crystal  symmetry  method  result
Zr<sub>2</sub>YN<sub>3</sub>  I4/mmm  r2SCAN  Y 4d orbital occupancy per atom 1.6; centre of gravity of the occupied Y 4d states with respect to the Fermi energy -4.11 eV; Zr 4d orbital occupancy per atom 2.4; centre of gravity of the occupied Zr 4d states with respect to the Fermi energy -4.07 eV; N 2p orbital occupancy per atom 4.1; centre of gravity of the occupied N 2p states with respect to the Fermi energy -4.67 eV
La2Ni3As  Fmmm  r2SCAN  heat of formation -0.64 eV atom⁻¹
C<sub>12</sub>H<sub>14</sub>CoF<sub>2</sub>N<sub>2</sub>O<sub>8</sub>  C2/m  r2SCAN+rVV10  linear pressure coefficient of E<sub>g</sub> -23.6 meV/GPa; computed volume deformation potential of the band gap a<sub>V</sub> 0.50 eV; computed dE_g^dir/d ln V 0.49 eV; logarithmic derivative of the magnetic moment with respect to volume -0.07; bulk modulus B 21.1 GPa
PbAl2Te4  P4/nbm  r2SCAN+rVV10  mean Bader charge on lead atoms 0.91 e; mean Bader charge on aluminum atoms 1.98 e; mean Bader charge on tellurium atoms -1.22 e
Zn<sub>2</sub>Ti<sub>2</sub>C  R-3m  r2SCAN  electronic DOS at the Fermi energy 0.38 per eV per atom
SnIrNiZr  F-43m  r2SCAN  ε<sub>2</sub> at 0.5 eV excluding the intraband (Drude) term 37; ε<sub>2</sub> at 0.75 eV excluding the intraband (Drude) term 9.7; ε<sub>2</sub> at 1 eV excluding the intraband (Drude) term 13; ε<sub>2</sub> at 1.25 eV excluding the intraband (Drude) term 23; ε<sub>2</sub> at 1.5 eV excluding the intraband (Drude) term 11; ε<sub>2</sub> at 2 eV excluding the intraband (Drude) term 22
zircon-type CrCaO<sub>4</sub>  -  r2SCAN shifted to the HSE06 gap  refractive index at 589 nm (E ⊥ c) 2.09; RI at 589 nm (along c) 2.21
RuGe  Pm-3m  r2SCAN  ε<sub>2</sub> at 3 eV excluding the intraband (Drude) term 16; ε<sub>2</sub> at 5 eV excluding the intraband (Drude) term 8.6
TlSr2TaO6  P21/c  r2SCAN  distance to the convex hull 0.0 meV atom⁻¹; cohesive energy per atom 5.74 eV atom⁻¹; calculated density 7.79 g cm⁻³; formation energy per atom including spin-orbit coupling -2.666 eV atom⁻¹
Fe<sub>5</sub>WNb<sub>2</sub>B<sub>2</sub>  P4/mbm  r2SCAN  PDOS(E<sub>F</sub>) of niobium 4d orbitals per eV per atom of Nb 0.58; PDOS(E<sub>F</sub>) of tungsten 5d orbitals per eV per atom of W 0.37; PDOS(E<sub>F</sub>) of iron 3d orbitals per eV per atom of Fe 0.54; PDOS(E<sub>F</sub>) of boron 2p orbitals per eV per atom of B 0.14
Pt<sub>9</sub>CrHf<sub>2</sub>  P4/mmm  r2SCAN  mean Bader charge on hafnium atoms 2.00 e; mean Bader charge on chromium atoms 1.14 e; mean Bader charge on platinum atoms -0.57 e
CoNi8  I4/mmm  r2SCAN  heat of formation 0.09 eV atom⁻¹
Pb<sub>2</sub>OSe  Pnma  r2SCAN  average Bader volume of Pb 27.1 Å³; average Bader volume of O 15.7 Å³; average Bader volume of Se 31.5 Å³
Cu<sub>3</sub>PtY<sub>2</sub>  Pmm2  r2SCAN  ε<sub>2</sub> at 3 eV excluding the intraband (Drude) term 12; ε<sub>2</sub> at 5 eV excluding the intraband (Drude) term 5.4
HfAu8Zn2  C2/m  r2SCAN  mean interband ε″ (800–2500 nm) 46
NaBiF4  P4/mmm  r2SCAN  r2SCAN-calculated gap in the absence of spin-orbit effects 4.24 eV
MgPd4Au  Cmmm  r2SCAN  optical dielectric constant (real part, 633 nm) -8.2; imaginary relative permittivity (2nk) at 633 nm 17
Ti<sub>17</sub>O<sub>24</sub>N<sub>6</sub>  C2  r2SCAN+U  volume per atom 11.6 Å³ per atom
Ag<sub>4</sub>OF<sub>2</sub>  I4/mmm  r2SCAN  optical reflectivity R at 450 nm 23 %; optical reflectivity R at 550 nm 22 %; optical reflectivity R at 633 nm 21 %; optical reflectivity R at 650 nm 22 %
ordered SnTe<sub>0.25</sub>Se<sub>0.75</sub>  Pm  r2SCAN+rVV10  ε<sub>2</sub> at 0.5 eV excluding the intraband (Drude) term 12; ε<sub>2</sub> at 0.75 eV excluding the intraband (Drude) term 13; ε<sub>2</sub> at 1 eV excluding the intraband (Drude) term 20; ε<sub>2</sub> at 1.25 eV excluding the intraband (Drude) term 26; ε<sub>2</sub> at 1.5 eV excluding the intraband (Drude) term 32; ε<sub>2</sub> at 2 eV excluding the intraband (Drude) term 48
W<sub>4</sub>VO<sub>12</sub>  Fmmm  r2SCAN+U  W–O nearest-neighbor distance 1.89 Å; V–O nearest-neighbor distance 2.22 Å
NpUBa<sub>2</sub>S<sub>6</sub>  P2<sub>1</sub>/c  r2SCAN+rVV10  net magnetization 0.21 T
In<sub>2</sub>SrP<sub>2</sub>  P2<sub>1</sub>/m  r2SCAN+rVV10  elastic stiffness C44 23.5 GPa; elastic stiffness C55 25.0 GPa; elastic stiffness C66 48.9 GPa; elastic stiffness C15 -10.3 GPa; elastic stiffness C25 -4.2 GPa; elastic stiffness C35 -7.3 GPa
Y5Zn4Al  P4/mmm  r2SCAN  heat of formation -0.40 eV atom⁻¹
BiSr<sub>2</sub>LiS<sub>4</sub>  Imma  r2SCAN  electron effective mass m<sub>e</sub>* along the a direction 0.20 m₀; electron effective mass along [010] 0.57 m₀; electron effective mass along c 1.8 m₀
AcPSe  I4mm  HSE06  computed direct gap E<sub>g</sub>^dir 0.64 eV; computed energy gap including spin-orbit interaction 0.62 eV; computed direct band gap with SOC 0.65 eV
FeLiGe<sub>2</sub>O<sub>6</sub>  C2/c  r2SCAN+U  Ge–O nearest-neighbor distance 1.72 Å; Fe–O nearest-neighbor distance 1.90 Å; Li–O nearest-neighbor distance 2.09 Å
Ba3CaSb2O9  P-3m1  r2SCAN  computed direct band gap with SOC 1.96 eV
Ru<sub>2</sub>FeTa  Fm-3m  r2SCAN  color coordinate L* 77; colour parameter a* 5; CIE 1976 b* coordinate -4; CIELAB chroma 6
PuRaF<sub>6</sub>  R-3m  HSE06  computed direct gap E<sub>g</sub>^dir 3.97 eV
Ga<sub>2</sub>Pd<sub>3</sub>S<sub>2</sub>  R-3m  r2SCAN  electric field gradient (EFG) V<sub>zz</sub> at sulfur nuclei 1.67 ×10²¹ V/m²; EFG asymmetry parameter η at the S site 0.00; magnitude of C<sub>Q</sub>(S) 2.80 MHz; highest NQR transition frequency for S 1.40 MHz
WPd6Cu5  Cmmm  r2SCAN  W 5d orbital occupancy per atom 4.7; centre of gravity of the occupied W 5d states with respect to the Fermi energy -3.76 eV; Pd 4d orbital occupancy per atom 9.3; centre of gravity of the occupied Pd 4d states with respect to the Fermi energy -3.39 eV; Cu 3d orbital occupancy per atom 9.8; centre of gravity of the occupied Cu 3d states with respect to the Fermi energy -2.52 eV